Calculated properties

At the PBEsol level, a freestanding 0.68 nm thick membrane with (111) surface orientation, made of cubic platinum (Pt) in Fm-3m (slab of 3 atomic layers, ordered O adlayer (7.5 atoms/nm²) on the top surface) (remark: not checked against measurements) shows a surface binding energy per adsorbed O atom with respect to ½ O2 (negative if favourable, not ZPE-corrected) of -1.28 eV.